{"formula": "HgSbAs", "sg": "C2/m", "xc": "rev-vdW-DF2", "minimum nearest-neighbour distance for Hg [Å]": 2.958}